Calculated properties

We ran HSE06 + spin-orbit coupling on conduction electrons in GdFeO3-type barium zirconium sulfide and found that its 300 K Seebeck coefficient when doped to 1e+18 carriers per cubic centimeter is -483 uV/K, its 300 K Seebeck coefficient when doped to 1e+19 carriers per cubic centimeter is -301 uV/K, its 300 K Seebeck coefficient when doped to 1e+20 carriers per cubic centimeter is -159 uV/K and its 300 K Seebeck coefficient when doped to 1e+21 carriers per cubic centimeter is -42 uV/K.
When B1 Li1 O4 Si1 (No. 82) is calculated with r²SCAN, the powder d_eff is 0.38 pm/V, the max. d_SHG (all polarizations parallel) is 0.52 pm/V and the Miller coefficient is 0.091 pm/V.
When 3R-molybdenum sulfide selenide is calculated with HSE06 + spin-orbit coupling, the σ/τ (undoped, 900 K) is 0.0028 ×10¹⁸ per Ω m s.
We ran r2SCAN+rVV10 on Ba2 Ca1 Sr3 Te6 (No. 12) (remark: without LO-TO splitting) and found that its highest-frequency Γ mode without LO–TO splitting is 160 cm-1.